Calculated properties

germanium-doped R3m InGaZnO4 with a dopant concentration of 1.4×10²¹ cm⁻³ (11.1% of the zinc sites), Ga/Zn layer-ordered crystal, periodic neutral dopants, pristine r2SCAN cell, no SOC by LAK on r²SCAN geometries (remark: not checked against measurements) → number of conduction electrons per impurity atom 2
R3m phase of InGaZnO4 with zirconium impurities occupying 6.25% of the zinc lattice sites (7.7×10²⁰ per cm³), Ga/Zn layer-ordered crystal, periodic neutral dopants, pristine r2SCAN cell, no SOC by TASK on r²SCAN geometries (remark: not checked against measurements) → number of conduction electrons per impurity atom 2
Si3Ge (P-4m2) with As on 4.17% of the Si sites (1.5×10²¹ cm⁻³), ordered alloy, periodic array of neutral dopants, site beside 2 Si and 2 Ge, at the undoped r2SCAN lattice, site symmetry mm2, no spin-orbit coupling by r2SCAN meta-GGA (remark: not checked against measurements; another form is close in energy, and other methods may prefer it) → number of conduction electrons per impurity atom 1
3C-SiC:P (F-43m, [P] = 1.5×10²¹ cm⁻³, 3.12% of C sites), periodically repeated neutral dopants, lattice constants fixed at the undoped r2SCAN values, no SOC by HSE06 on r²SCAN geometries (remark: not checked against measurements) → number of conduction electrons per impurity atom 1, computed undoped host band gap 2.223 eV
GaN (P63mc) at a doping level of 1.2×10²¹ cm⁻³ (2.78% substitution of Ga by Ge), periodically repeated neutral dopants, lattice constants fixed at the undoped r2SCAN values, no SOC by LAK on r²SCAN geometries (remark: not checked against measurements) → number of conduction electrons per impurity atom 1
GaAs (space group F-43m) doped with 8.1×10²⁰ cm⁻³ Te occupying 3.7% of the As sublattice, periodically repeated neutral dopants, lattice constants fixed at the undoped r2SCAN values, no SOC by LAK on r²SCAN geometries (remark: not checked against measurements) → number of conduction electrons per impurity atom 1
H-substituted SnO2 (P42/mnm, O-site dopant fraction x = 2.08%, N_H = 1.1×10²¹ cm⁻³), periodically repeated neutral dopants, lattice constants fixed at the undoped r2SCAN values, no SOC by TASK on r²SCAN geometries (remark: not checked against measurements) → number of conduction electrons per impurity atom 1
InGaZnO4 (R3m) with Zr on 11.1% of the In sites (1.4×10²¹ cm⁻³), crystal with Ga and Zn in separate layers, periodic array of neutral dopants, at the undoped r2SCAN lattice, no spin-orbit coupling by LAK on r²SCAN geometries (remark: not checked against measurements) → number of conduction electrons per impurity atom 1
3C-SiC (F-43m) with As on 3.12% of the Si sites (1.5×10²¹ cm⁻³), periodic array of neutral dopants, at the undoped r2SCAN lattice, no spin-orbit coupling by r2SCAN meta-GGA (remark: not checked against measurements) → number of conduction electrons per impurity atom 1
Nb-substituted In2O3 (Ia-3, 6.25% of the In sublattice, dopant concentration 1.9×10²¹ cm⁻³), dopants: neutral and periodic, site neighbors: 6 O, lattice: undoped r2SCAN, site symmetry: 2, SOC: off by LAK on r²SCAN geometries (remark: not checked against measurements; another form is close in energy, and other methods may prefer it; one dopant per cell can't show mixed charge states) → number of conduction electrons per impurity atom 1
SiGe (F-43m) with P on 1.56% of the Ge sites (3.7×10²⁰ cm⁻³), ordered alloy, periodic array of neutral dopants, at the undoped r2SCAN lattice, no spin-orbit coupling by r2SCAN meta-GGA (remark: not checked against measurements) → number of conduction electrons per impurity atom 1
rhenium-doped 2H-MoSe2 (P63/mmc) at a doping level of 3.2×10²⁰ atoms/cm³ (2% Mo-site substitution), periodically doped bulk layered solid, neutral dopants, cell held at the pristine r2SCAN+rVV10 size and shape, no spin-orbit interaction by r²SCAN on r²SCAN+rVV10 geometries (remark: not checked against measurements; one dopant per cell can't show mixed charge states) → number of conduction electrons per impurity atom 1
P63mc 4H-SiC with 2.08% As occupancy of the Si sublattice (1.0×10²¹ cm⁻³), periodically repeated neutral dopants, k site coordinated by 4 C, r2SCAN lattice constants of the pristine host, site symmetry 3m, no SOC by TASK on r²SCAN geometries (remark: not checked against measurements; another form is close in energy, and other methods may prefer it) → number of conduction electrons per impurity atom 1
c-Si (Fd-3m) at a substitutional Bi doping level of 9.2×10²⁰ cm⁻³ (atomic fraction 1.85%), periodically repeated neutral dopants, lattice constants fixed at the undoped r2SCAN values, no SOC by LAK on r²SCAN geometries (remark: not checked against measurements) → number of conduction electrons per impurity atom 1
InAs (F-43m) at 6.25% S occupancy of the As site (1.1×10²¹ S atoms per cm³), ordered neutral dopants, r2SCAN+rVV10 lattice parameters of the pristine host, spin-orbit coupling neglected by HSE06 on r²SCAN geometries (remark: not checked against measurements) → number of conduction electrons per impurity atom 1, computed undoped host band gap 0.377 eV
zirconium-doped R3m InGaZnO4 with a dopant concentration of 3.1×10²¹ cm⁻³ (25% of the zinc sites), Ga/Zn layer-ordered crystal, periodic neutral dopants, pristine r2SCAN cell, no SOC by TASK on r²SCAN geometries (remark: not checked against measurements) → number of conduction electrons per impurity atom 2
Si (Fd-3m) with Sb on 1.56% of the Si sites (7.7×10²⁰ cm⁻³), periodic array of neutral dopants, at the undoped r2SCAN lattice, no spin-orbit coupling by TASK on r²SCAN geometries (remark: not checked against measurements) → number of conduction electrons per impurity atom 1
C2/m β-Ga2O3 with 2.5% W substitution on the Ga sublattice (9.5×10²⁰ dopants/cm³), periodically repeated neutral dopants, site with 6 O neighbors, r2SCAN lattice constants of the pristine host, no SOC by LAK on r²SCAN geometries (remark: not checked against measurements; one dopant per cell can't show mixed charge states; dopant states pin the Fermi level, so the carrier count is an estimate) → number of conduction electrons per impurity atom 0.04
SnO2 (P42/mnm) doped on the Sn site at an atomic ratio Ta/(Ta + Sn) = 3.12% (8.6×10²⁰ cm⁻³), periodically repeated neutral dopants, lattice constants fixed at the undoped r2SCAN values, no SOC by HSE06 on r²SCAN geometries (remark: not checked against measurements) → number of conduction electrons per impurity atom 1, computed undoped host band gap 2.827 eV
4.5×10²⁰ cm⁻³ Te-doped SiC (polytype 3C, F-43m, Si-site dopant fraction 0.926%), periodically repeated neutral dopants, lattice constants fixed at the undoped r2SCAN values, no SOC by LAK on r²SCAN geometries (remark: not checked against measurements) → number of conduction electrons per impurity atom 2
InAs (space group F-43m) doped with 5.6×10²⁰ cm⁻³ Ge occupying 3.12% of the In sublattice, ordered neutral dopants, r2SCAN+rVV10 lattice parameters of the pristine host, spin-orbit coupling neglected by TASK on r²SCAN geometries (remark: not checked against measurements) → number of conduction electrons per impurity atom 1
As-doped 4H-SiC (P6₃mc, 0.781% of C sites substituted, 3.8×10²⁰ cm⁻³), dopants: neutral and periodic, site: hexagonal, neighbors: 4 Si, lattice: undoped r2SCAN, site symmetry: 3m, SOC: off by LAK on r²SCAN geometries (remark: not checked against measurements; another form is close in energy, and other methods may prefer it) → number of conduction electrons per impurity atom 1
P6_3mc GaN with a substitutional S_N concentration of 9.2×10²⁰ cm⁻³ (2.08% of N sites), periodically repeated neutral dopants, lattice constants fixed at the undoped r2SCAN values, no SOC by TASK on r²SCAN geometries (remark: not checked against measurements) → number of conduction electrons per impurity atom 1
3C-SiC (F-43m) with As on 6.25% of the C sites (3.0×10²¹ cm⁻³), periodic array of neutral dopants, at the undoped r2SCAN lattice, no spin-orbit coupling by TASK on r²SCAN geometries (remark: not checked against measurements) → number of conduction electrons per impurity atom 1